Computed values

the reaction Hf(HN(CH3)2)(N(CH3)2)3(NH)* → Hf(N(CH3)2)3(NH)* + HN(CH3)2* on Hf/N-terminated HfN(100) by r2SCAN+rVV10//rev-vdW-DF2 (remark: this method puts whole depositions too far uphill) → reaction energy E_rxn, non-interacting separate adsorbates -0.45 eV